{"compound": "Cu₃Si", "system": "(0001)-oriented slab, about 8 Å thick, with Ag for the outermost Cu", "method": "DFT-PBEsol", "mean distance to the closest neighbouring atom [angstrom]": 2.535, "vertical height h between the lowest and highest atoms [angstrom]": 6.889, "nearest-neighbor distance between a substituted site and the rest of the film [angstrom]": 2.581}
{"compound": "D019 Mn3Ga", "space_group": "P63/mmc", "system": "Na substituting for Mn, 1 in 18", "method": "r2SCAN+rVV10", "remark": "not the ground state", "DOS within ~0.4 eV of EF [states/eV per atom]": 0.705, "electron spin polarization in an energy window around EF [%]": -48.51, "total spin moment per cell [μB]": 62.01, "maximum spin magnetic moment on a single atom [μB]": 3.821}
{"compound": "VW₅N₆", "space_group": "P6̄m2", "system": "N-site O (site 1 of 3), 1 in 24", "method": "r2SCAN+D3(BJ)-ATM", "energy of substitution [eV]": -0.3}
{"compound": "NiSeS", "space_group": "P2₁3", "system": "(001)-oriented surface, 14.2 Å film", "method": "DFT-PBEsol", "DOS within ~0.2 eV of EF [states/eV per atom]": 0.676}
{"compound": "VRh₂Ga", "space_group": "I4/mmm", "system": "(100)-oriented surface, 7.8 Å film", "method": "SOGGA", "work function φ [eV]": 4.4}
{"compound": "half-Heusler ScRhTe", "method": "DFT-PBEsol", "computed width of the largest electronic gap close to EF [eV]": 0.565, "computed energy gap between occupied and unoccupied states [eV]": 0.565}
{"compound": "MgCuSnS₄", "space_group": "Imma", "system": "Mg-site Zn, 1 in 4", "method": "DFT (r2SCAN)", "cell parameter a [angstrom]": 7.218, "lattice constant b [angstrom]": 7.416, "cell length c [angstrom]": 10.30, "average bond length at the dopant site (6 nearest neighbors) [angstrom]": 2.510, "relative variation of the volume per atom [%]": -0.757}
{"compound": "Y₂Ni₂Te", "space_group": "P6̄m2", "system": "(112̄0)-oriented surface, 8.0 Å film", "method": "SevenNet-0 (machine-learned potential)", "surface energy σ [J/m^2]": 0.9}
{"compound": "Sc3Te4", "space_group": "Pbam", "system": "neutral Te vacancy (4-fold site), 28-atom cell", "method": "DFT (LDA)", "DOS within ~0.4 eV of EF [states/eV per atom]": 0.589}
{"compound": "Li14MnCuO9", "space_group": "P3", "system": "neutral Li vacancy (site 4 of 6), 25-atom cell", "method": "DFT (r2SCAN)", "DOS within ~0.4 eV of EF [states/eV per atom]": 0.271, "electron spin polarization in an energy window around EF [%]": 20.38, "total spin moment per cell [μB]": 3.211, "maximum spin magnetic moment on a single atom [μB]": 2.707}
{"compound": "Ca₃Ag₃Ga", "space_group": "P1̄", "system": "Ga-site Al, 1 in 4", "method": "DFT (LDA)", "DOS within ~0.4 eV of EF [states/eV per atom]": 0.584}
{"compound": "ordered CuNiZn₂Si₀.₅Ge₀.₅", "space_group": "P2/m", "method": "MACE-MPA-0 (machine-learned potential)", "bulk elastic modulus [GPa]": 111}
{"compound": "Zr2Co2Al", "space_group": "Immm", "system": "neutral B interstitial, 30-atom cell, from the pure elements", "method": "BEEF-vdW", "remark": "doubtful: it includes the strain energy of another functional's geometry", "energy of formation [eV]": 0.0}
{"compound": "Heusler HfNi₂Ga", "system": "(110)-oriented surface, 6.4 Å film", "method": "DFT (r2SCAN)", "DOS within ~0.2 eV of EF [states/eV per atom]": 0.492}
{"compound": "BaNb₄O₆", "space_group": "P4/mmm", "method": "DFT (r2SCAN)", "mean atomic volume [A^3/atom]": 13}
{"compound": "Ta₃Mo₁₃", "space_group": "Amm2", "system": "Ta-site Hf (site 1 of 2), 1 in 6", "method": "vdW-DF2", "remark": "doubtful: it includes the strain energy of another functional's geometry", "energy of substitution [eV]": 0.2}
{"compound": "RbAg₃Se₂", "space_group": "P3̄m1", "system": "neutral native Ag interstitial, 36-atom cell, from the pure elements", "method": "WC", "remark": "doubtful: it includes the strain energy of another functional's geometry", "energy of formation [eV]": 1.4}
{"compound": "Sn₂TiO₄", "space_group": "P4₂/mbc", "system": "Sn-site Pt, 1 in 8", "method": "DFT (r2SCAN)", "energy of substitution [eV]": 4.2}
{"compound": "TaWMo2C4", "space_group": "P3m1", "system": "(11-20) surface, 7.3 Å film", "method": "DFT-PBEsol", "computed band gap [eV]": 0.0}
{"compound": "La6C2N", "space_group": "C2/m", "system": "(010) surface, 3.6 Å film", "method": "MVS", "work function φ [eV]": 2.4}
{"compound": "Ga2AlAs3", "space_group": "R3", "system": "In substituting for Al (site 2 of 2), 1 in 4", "method": "hybrid DFT (HSE06)", "computed width of the largest electronic gap close to EF [eV]": 1.367, "computed energy gap between occupied and unoccupied states [eV]": 1.367}
{"compound": "CoTeMoO₆", "system": "neutral O vacancy (1-fold site) in a sheet, 36-atom cell", "method": "DFT (r2SCAN)", "remark": "not the ground state", "total spin moment per cell [μB]": 12, "maximum spin magnetic moment on a single atom [μB]": 2.638}
{"compound": "Ta₅VSn₂", "space_group": "P4̄m2", "system": "Sn-site Sb, 1 in 8", "method": "MS1", "DOS within ~0.4 eV of EF [states/eV per atom]": 0.995}
{"compound": "Ta₂NbMoSe₈", "space_group": "P6̄m2", "method": "DFT (r2SCAN)", "DOS within ~0.4 eV of EF [states/eV per atom]": 0.516}
{"compound": "YTlGeBr₆", "space_group": "P312", "system": "(112̄0)-oriented surface, 7.2 Å film", "method": "hybrid DFT (HSE06)", "computed Eg^dir [eV]": 4.436}
{"compound": "CaSc2Zn9", "space_group": "C2/m", "system": "neutral Zn vacancy (site 1 of 4), 36-atom cell, from the pure elements", "method": "DFT-PBEsol", "energy of formation [eV]": 1.8}
{"compound": "In₅Al₂Sb₇", "space_group": "Cm", "system": "In-site Cd (site 1 of 5), 1 in 15", "method": "DFT (LDA)", "remark": "doubtful: it includes the strain energy of another functional's geometry", "energy of substitution [eV]": 0.5}
{"compound": "ordered ScP₀.₅As₀.₅", "space_group": "R3̄m", "method": "hybrid DFT (HSE06)", "DOS within ~0.4 eV of EF [states/eV per atom]": 0.089}
{"compound": "Cu3Au-type Ni₃In", "system": "In-site W, 1 in 8", "method": "PBEsol+DMFT", "long-time d-shell moment in the paramagnet (maximum over sites) [μB]": 0.167, "maximum short-time (τ = 0) d-shell moment [μB]": 1.010}
{"compound": "Ni2PtF8", "space_group": "C2/m", "system": "(001) surface, 8.3 Å film", "method": "r2SCAN+rVV10", "remark": "not the ground state", "surface energy σ [J/m^2]": 0.4}
{"compound": "ScZrFeSi₂", "space_group": "C2/m", "method": "HSE12s", "mean atomic volume [A^3/atom]": 16}
{"compound": "La₂Y₃Pd₂", "space_group": "P1̄", "method": "DFT-PBEsol", "DOS within ~0.4 eV of EF [states/eV per atom]": 1.160}